CdZnS2 (P3m1), -2% biaxial strain in the (0001) plane / GGA-PBEsol / volume per atom: 21 Å³ per atom
CdGeS2 (P4/mmm) / GGA-PBEsol / volume per atom: 19 Å³ per atom
orthorhombic Fe1 Pd3 Pt5 (Imm2), magnetic moments reversed on every other (001) plane / HSE06 hybrid DFT / volume per atom: 15 Å³ per atom
rhombohedral B2 Ba1 O6 Sc1 (R-3), -2% uniaxial deformation along [1-100] / r2SCAN meta-GGA / volume per atom: 13 Å³ per atom